Calculated properties

[r2SCAN+rVV10] PbSb2Po4 (R-3m, no. 166): energy above hull = 7 meV/atom, formation energy with spin-orbit coupling = -0.046 eV/atom
[DFT-HSE06] CsK2(O2)3 (P6/mmm, no. 191): sizes of the largest moments within atomic spheres (O) = 0.35 μB
[HSE06 + spin-orbit coupling] Cd2OS (Cmc2_1, no. 36): undoped Seebeck coefficient (a, 600 K) = -37 μV/K
[DFT-HSE06] Cs3HfF8 (I-42m): calculated band gap = 0.25 eV
[r2SCAN+U shifted to the HSE06 gap] Li4FeIrO6 (C2, no. 5): direct absorption at 589 nm = 21 per μm, efficiency of an ideal solar cell 0.5 μm thick by direct absorption = 30.0 %
[r2SCAN + spin-orbit coupling] Cu2MnS3 (Cmc21): magnetic anisotropy constant = 0.12 MJ/m³, magnetic anisotropy energy = 0.080 meV per magnetic atom, magnetic anisotropy field = 0.91 T
[DFT-r2SCAN] Ag2CuAsO4 (P1, no. 1): rms displacement at 298 K (Ag, a) = 0.130 Å, rms displacement at 298 K (Ag, b) = 0.127 Å, rms displacement at 298 K (Ag, c) = 0.145 Å, rms displacement at 298 K (Cu, a) = 0.110 Å, rms displacement at 298 K (Cu, b) = 0.111 Å, rms displacement at 298 K (Cu, c) = 0.120 Å
[r2SCAN with HSE06 band edges] theta-aluminum(III) oxide (C2/m, no. 12), Ti_Al, 4i site, fractional coordinates 0.34, 0, 0.18, growth regime where this defect forms most readily: formation energy with Fermi level at valence band top (charge 0) = 0.58 eV
[r2SCAN+rVV10] K2Au2P2Se6 (C2/m, no. 12): field gradient Vzz (Au) = -46.6 ×10²¹ V/m², field gradient's asymmetry (Au) = 0.11
[r2SCAN + spin-orbit coupling] CoCuSb2 (P-3m1, no. 164): magnetic anisotropy constant = -0.10 MJ/m³, magnetic anisotropy energy = -0.046 meV per magnetic atom
[r2SCAN+rVV10] Rb2Te2Se3 (C2/m): daylight through a 10 nm film = 43 %
[DFT-r2SCAN] YCoIr (Imma): field gradient's asymmetry (Y) = 0.09, field gradient's asymmetry (Co) = 0.48
[r2SCAN with HSE06 band edges] ordered W0.5Mo0.5O3 (Amm2, no. 38), Mo_W, in the growth limit that most favours this defect: formation energy with Fermi level at valence band top (charge 0) = 0.04 eV
[r2SCAN+rVV10] RbIrCl6 (R-3m, no. 166): quadrupole coupling size (Ir) = 651 MHz, highest NQR line (Ir) = 325 MHz
[r2SCAN + spin-orbit coupling] Mn2CoRu (P4/mmm, no. 123): orbital moments (spins along c, Mn) = 0.019 μB, orbital moments (spins along c, Co) = 0.047 μB, orbital moments (spins along c, Ru) = 0.072 μB, orbital moments (spins along a, Mn) = 0.023 μB, orbital moments (spins along a, Ru) = 0.069 μB
[HSE06 + spin-orbit coupling] Bi2WO6 (bismuth tungsten oxide) (P4_2/mnm, no. 136): undoped carriers of each sign (900 K) = 3e+14 per cm³